| crystal | symmetry | case | method | remark | hole conductivity effective mass (directional harmonic mean) [m_0] |
|---|---|---|---|---|---|
| Ga3Al3As2Sb4 | Cm, monoclinic | -1.6% (100) biaxial strain | DFT-PBE | doubtful: the gap is so narrow that the bands may be inverted | 0.148 |
| Cd4HfSnO8 | P2/m | at 5 GPa | DFT-PBE | doubtful | 1.499 |
| indium aluminum phosphide (In4AlP5) | Cm, monoclinic | uniaxial strain ε = -2.25% along [010] | PBEsol+D3(BJ) | - | 0.192 |
| SiGe | P21/m, monoclinic | - | DFT-r2SCAN | - | 0.155 |